First-principles data

Ti4RuNi3 (P4/mmm), Co substitutional on Ru (CoRu), 1/4 substitution
functional: HSE06
DOS within ~0.4 eV of EF: 0.695 states/eV per atom

TiMoAlN (P63mc)
functional: PBEsol
DOS within ~0.4 eV of EF: 0.585 states/eV per atom

ZrGaAl2 (P4/mmm), Sc substitutional on Zr (ScZr), 1/8 substitution
functional: r2SCAN
DOS within ~0.4 eV of EF: 0.400 states/eV per atom

Au4GaSnSb2 (I4/mmm)
functional: r2SCAN+D3(BJ)+SOC
DOS within ~0.4 eV of EF: 0.435 states/eV per atom